Computed values

We ran r2SCAN on r2SCAN+rVV10 geometries on an N atom (in C8H20N3W; bonded to C and W; one of 2 alike) of the adsorbed product of the step N-W(NtBu)2(NMe2)* + NH3 → N-W(NtBu)2(NH2)* + HNMe2 (earlier: W(NtBu)2(NMe2)2 binds at N-H and loses NMe2 as HNMe2) on β-Si3N4(0001) with 6.0 NH2 and 6.0 NH per nm² (coverage 0.67 per nm²) (remark: the product may have lower forms) and found that its Bader charge of N (ground state) is -1.24 e, its Bader charge of N (with the core hole, counting its charge) is -1.13 e, its adsorbate's gain of Bader electrons with the core hole (which overstates the charge transfer) is 0.21 and its range of the initial-state N 1s shifts over the like atoms (highest less lowest) is 0.19 eV.